[rev-vdW-DF2] COOH* dissociation to COH* + O* at the (211) surface of iridium (remark: not checked against measurements): ΔE_rxn (species adsorbed separately) = -0.14 eV
[optB88-vdW//rev-vdW-DF2] surface decomposition of AlBrI2* to AlBrI* + I* on the Al termination of Al3Ti(110) (remark: this method puts whole depositions too far uphill): ΔE_rxn (species adsorbed separately) = -0.02 eV
[optB88-vdW//rev-vdW-DF2] N(CH3)2* dissociation to CH3NCH2* + H* at the (111) surface of rhodium (remark: not checked against measurements): ΔE_rxn (species adsorbed separately) = -0.24 eV
[r²SCAN+rVV10//rev-vdW-DF2] reaction Mo(acac)* → Mo(CH3C(O)CHC(CH2)O)* + H* on Mo(321), acac: acetylacetonate (remark: this method puts whole depositions too far uphill): ΔE_rxn (species adsorbed separately) = -0.80 eV
[HSE06-D3(BJ)//r²SCAN+rVV10] α-cristobalite SiO2(101) with 4.9 single silanols per nm², reaction O-Ru(C5H5)* + HCOOH → O-Ru(O2CH)* + CpH (co-reactant's ligand exchange; following O-H* + RuCp2 → O-Ru(C5H5)* + CpH; the grafted Ru is bonded to one O and one OH of the surface), 1.63 nm² cell (remark: not checked against measurements; other bonds change too): reaction energy ΔE, separated reactants → separated products = 1.64 eV
[r²SCAN+rVV10//rev-vdW-DF2] AlI2* dissociation to AlI* + I* at the (111) surface of copper (remark: this method puts whole depositions too far uphill): ΔE_rxn (species adsorbed separately) = -0.19 eV
[optB88-vdW//rev-vdW-DF2] reaction CH3C(O)2CHC(CH2)O* + O* → CH3C(O)2CHC(CH)O* + OH* on the Ru(10-15) surface (remark: not checked against measurements): ΔE_rxn (species adsorbed separately) = 0.85 eV
[optB88-vdW//r²SCAN+rVV10] clean C54-TiSi2(001) surface, reaction Mo(MeCp)(CO)2(NO) → O* + C8H7MoNO2* (Mo(MeCp)(CO)2(NO) = dicarbonyl(methylcyclopentadienyl)(nitrosyl)molybdenum), surface cell area 1.57 nm² (remark: not checked against measurements; other bonds change too; the slab has a lower form): reaction energy from the separated reactants to the adsorbed products, with the surface annealed = -6.89 eV